Q: What does r²SCAN+rVV10 give for KTiO2 (space group P41212)?
A: The density is 3.10 g/cm³, the energy above competing phases is 191 meV/atom and the cohesive energy is 5.43 eV/atom.